Computed values

Task: estimate the transition-state theory on rev-vdW-DF2//r2SCAN+rVV10 result for the reaction SiH3CH3(g) → SiH2CH3* + H* (dissociative adsorption) at the two atoms of one dimer (bare Si and bare Si) on clean Si(001)-2×1, strained by −1.5% in its plane (2.29 nm² cell) (remark: r2SCAN+rVV10 missed its lab check on barriers).
Answer: log10 of the rate of crossing the barrier in s⁻¹ (from the gas at 1 Torr, per free site, 400 °C) 2.5, log10 of the rate of crossing the barrier in s⁻¹ (from the gas at 1 Torr, per free site, 600 °C) 2.4, log10 of the rate of crossing the barrier in s⁻¹ (from the gas at 1 Torr, per free site, 800 °C) 2.4, log10 of the rate of crossing the barrier in s⁻¹ (from the gas at 1 Torr, per free site, 1000 °C) 2.4, log10 of the rate constant of crossing the barrier in s⁻¹ (from the adsorbed state, 400 °C) 9.5 and log10 of the rate constant of crossing the barrier in s⁻¹ (from the adsorbed state, 600 °C) 10.1